According to r²SCAN, FeCo3Si8 (Pm-3m) has an atomic volume of 13 Å³ per atom.
According to r²SCAN, Ta3W4Zr (Im-3m, #229) has an atomic volume of 17 Å³ per atom.
According to r²SCAN, CoNi (Pmma, #51) has an atomic volume of 11 Å³ per atom.
According to r²SCAN, Pd4InSn (Pmc21) has an atomic volume of 17 Å³ per atom.
At the r²SCAN level, normal spinel Mg2O4Sn shows an atomic volume of 11 Å³ per atom.
At the r²SCAN level, Ca2MgP2 (Cmc21) shows an atomic volume of 24 Å³ per atom.
At the r²SCAN level, CsN2Pa (I-42d, #122) shows an atomic volume of 25 Å³ per atom.
According to HSEsol, Mg4HgAl2Te8 (I-4m2) has an atomic volume of 32 Å³ per atom.
At the r²SCAN level, MnN4Ti3 (R-3m, #166) shows an atomic volume of 10 Å³ per atom.
According to r²SCAN, BiCa2O6Sc (P21/c, #14) has an atomic volume of 13 Å³ per atom.
At the r²SCAN level, C4FMo2NaTa2 (P4/nmm, #129) shows an atomic volume of 11 Å³ per atom.
According to r²SCAN, Al2Hg2Ni4Zn (I4/mmm, #139) has an atomic volume of 14 Å³ per atom.
According to r²SCAN, B3TaV (Cmcm, #63) has an atomic volume of 9 Å³ per atom.
At the r2SCAN+rVV10 level, BrLaS (Pnma, #62) shows an atomic volume of 26 Å³ per atom.
According to GGA-PBEsol, NiSiTa3W (Cmm2, #35) has an atomic volume of 15 Å³ per atom.
At the GGA-PBEsol level, CrTaV (Cmcm, #63) shows an atomic volume of 14 Å³ per atom.